Computed values

## GaTi2C MAX phase
revPBE results
electronic density of states near the Fermi level (within about 0.4 eV): 0.374 states/eV per atom